First-principles data

| crystal | method | remark | result |
|---|---|---|---|
| one Mo atom on free-standing nanoporous graphene with a F-terminated one-ring pore (6 C atoms removed, 6 rim atoms each bonded to one F) | HSE06+rVV10 on r2SCAN+rVV10 geometries | not checked against measurements; a trap on the path costs more to leave; the highest hop lies on one face, not in the crossing | barrier to pass through the sheet from where it lands 1.26 eV |
| one Fe atom on a free-standing pristine ZrS2 monolayer with the octahedral 1T structure | RPBE on r2SCAN+rVV10 geometries | not checked against measurements | barrier to pass through the sheet from where it lands 2.61 eV |
| free-standing defect-free H-phase WSe2 monolayer with one Al adatom, at 4% biaxial tensile strain | HSE06+rVV10 on r2SCAN+rVV10 geometries | not checked against measurements | barrier to pass through the sheet from where it lands 1.50 eV; barrier to pass through the sheet from its deepest site 2.01 eV |
| one Fe atom on suspended single-layer 1H-MoTe2 with one O substituting for Te on the upper side | HSE06+rVV10 on r2SCAN+rVV10 geometries | not checked against measurements; a trap on the path costs more to leave; from below, a trap on the path costs more to leave; assumes that the spin changes freely | barrier to pass through the sheet from where it lands (from above) 1.25 eV; barrier to pass through the sheet from where it lands (from below) 0.87 eV |
| Ga adatom on free-standing 1L 1H-WS2 with a V_W + 3V_S defect complex of adjacent sites, cut from the upper face | rev-vdW-DF2 on r2SCAN+rVV10 geometries | not checked against measurements; a trap on the path costs more to leave; from below, a trap on the path costs more to leave; leaving the opening costs more | barrier to pass through the sheet from where it lands (from above) 0.51 eV; barrier to pass through the sheet from where it lands (from below) 0.48 eV |
| one Sn atom on free-standing monolayer 1H-WS2 with a vacancy of one W and three of its S neighbours (cut from the upper face) | RPBE on r2SCAN+rVV10 geometries | not checked against measurements; leaving the opening costs more | barrier to pass through the sheet from where it lands (from above) 0.84 eV; barrier to pass through the sheet from where it lands (from below) 1.01 eV |
| isolated Zr atom on substrate-free single-layer h-BN with a 21.8° misorientation tilt boundary of pentagons and heptagons having homonuclear B-B bonds | RPBE on r2SCAN+rVV10 geometries | not checked against measurements; assumes that the spin changes freely | barrier to pass through the sheet from where it lands (from above) 2.60 eV; barrier to pass through the sheet from where it lands (from below) 2.92 eV |
| one Rh atom on free-standing pristine monolayer 1T-ZrS2 | r2SCAN+rVV10 | not checked against measurements; may not be converged | barrier to pass through the sheet from where it lands 2.42 eV |
| free-standing monolayer h-BN with a four-atom hole (one N and its three neighbours) whose 6 rim atoms each carry one H, plus one adsorbed Ni atom | RPBE on r2SCAN+rVV10 geometries | not checked against measurements; a trap on the path costs more to leave | barrier to pass through the sheet from where it lands 0.30 eV |
| one H atom on free-standing graphene with a six-atom hole (one ring) | r2SCAN+rVV10 | r2SCAN+rVV10 missed the one such barrier measured; the atom falls into the opening, which then holds it; leaving the opening costs more | barrier to pass through the sheet from where it lands 0.00 eV |
| isolated Zr atom on suspended pristine graphene | HSE06+rVV10 on r2SCAN+rVV10 geometries | not checked against measurements; assumes that the spin changes freely | barrier to pass through the sheet from where it lands 7.57 eV |
| Mo adatom on a free-standing 1H-MoSe2 monolayer with two neighbouring V_Se2 column vacancies, top and bottom Se missing in each | RPBE on r2SCAN+rVV10 geometries | not checked against measurements; leaving the opening costs more | barrier to pass through the sheet from where it lands 0.84 eV |